## Pb₅CdTe₆ (P-3m1), pressure: 2 GPa
PBE0-1/3 results
calculated smallest direct gap: 1.996 eV

## CaPb₂Te₃ (Immm)
r²SCAN results
mean electron mass: 0.17 m_e

## CoPtAs (P4/nmm)
PBEsol results
volume: 14 Å³/atom

## HgSbAs (R3m)
rev-vdW-DF2 results
lattice constant a: 3.914 Å
lattice constant c: 19.51 Å
density: 7.647 g/cm³
mean distance to the nearest neighbour: 2.904 Å
shortest distance from Hg to another atom: 3.261 Å

## Lu₂Mo₂C₃ (C2/m), ε_biax = -1.5% in the (001) plane
r²SCAN results
density of states within about 0.2 eV of the Fermi level: 0.288 states/eV per atom
energy relative to the unstrained cell: 7.875 meV/atom
mean in-plane stress, positive in tension: -5.754 GPa

## MgHg2S3 (Cc), +2.4% uniaxial strain along [010]
PBEsol results
calculated band gap: 0.6 eV

## Mn₃Ir₄Ga (Pmmm), ε_biax = -2.4% in the (001) plane
r²SCAN results
density of states within about 0.2 eV of the Fermi level: 0.688 states/eV per atom
spin polarisation near the Fermi level: 23.50 %
largest spin moment on one atom: 3.386 μB

## Ni₃Sn (Pm-3m), using the Ni₃Fe cell parameters
BLYP results
net moment: 0.0 μB/atom

## RbLaSe₂ (R-3m)
sX-LDA results
calculated smallest direct gap: 2.873 eV
hole mass (harmonic mean over directions): 0.564 m_e

## Cd3Hg3S4Te2 (P3m1)
r²SCAN results
lattice constant a: 4.331 Å
lattice constant c: 21.28 Å
density: 6.353 g/cm³
mean distance to the nearest neighbour: 2.609 Å

## Xe (P6₃/mmc), ε_biax = -2.4% in the (0001) plane
LDA results
calculated band gap: 5.8 eV
observed: unstrained Xe (solid, Fm-3m): band gap = 9.3 eV (55 K)

## LaSb (P4/mmm)
HSE12 results
remark: doubtful
density of states within about 0.2 eV of the Fermi level: 0.195 states/eV per atom
mean Fermi velocity: 7.519 10⁵ m/s

## TiNb₁₅ (Pm-3m)
PET-OMAD-S (machine-learned potential) results
remark: without LO-TO splitting
top optical phonon: 219 cm-1

## C₈H₁₈N₂O₄ (C2/m), pressure: 4 GPa
GLLB-SC results
remark: doubtful
mean electron mass: 2.16 m_e

## HfNbMo₂N₄ (P-3m1), 0% unlike-species pairs, P-3m1 ordering
PBEsol results
density of states within about 0.4 eV of the Fermi level: 0.463 states/eV per atom
energy relative to the P3m1 order: -2.113 meV/atom

## CdAsP (C2), pressure: 1.5 GPa
PBEsol results
volume: 20 Å³/atom